Calculated properties

Q: What does hybrid DFT (HSE06) give for Ag on the Ge site in hexagonal GeO₂?
A: The distance from the Ag atom to its nearest neighbour, O (charge -1) is 1.97 Å, the displacement of the Ag atom from the lattice site (charge -1) is 0.04 Å, the distance from the Ag atom to its nearest neighbour, O (charge -2) is 2.05 Å, the displacement of the Ag atom from the lattice site (charge -2) is 0.38 Å, the distance from the Ag atom to its nearest neighbour, O (charge -3) is 2.23 Å and the displacement of the Ag atom from the lattice site (charge -3) is 0.35 Å.

Task: estimate the hybrid DFT (HSE06) result for Ag on Zr's site in HfZrO4 (P-1) (an ordered alloy).
Answer: distance from the Ag atom to its nearest neighbour, O (charge +1) 1.95 Å, displacement of the Ag atom from the lattice site (charge +1) 0.64 Å, distance from the Ag atom to its nearest neighbour, O (charge -1) 1.94 Å, displacement of the Ag atom from the lattice site (charge -1) 0.72 Å, distance from the Ag atom to its nearest neighbour, O (charge -2) 2.06 Å and displacement of the Ag atom from the lattice site (charge -2) 0.51 Å

Q: What does DD-RSH-CAM give for Ag on the Ti site in tetragonal BaTiO₃ (remark: the perfect host is probably unstable at 0 K; this charge state isn't settled)?
A: The distance from the Ag atom to its nearest neighbour, O (charge -2) is 2.14 Å, the displacement of the Ag atom from the lattice site (charge -2) is 0.13 Å, the distance from the Ag atom to its nearest neighbour, O (charge -3) is 2.26 Å and the displacement of the Ag atom from the lattice site (charge -3) is 0.03 Å.